Simulation summary

compound & symmetry & case & functional & remark & ΔE$_{sub}$ [eV] \\
\hline
VRh & P4/mmm, no. 123 & point defect Ru$_{V}$, 1 out of 16 & DFT (LDA) & doubtful: it includes the strain energy of another functional's geometry & 0.26 \\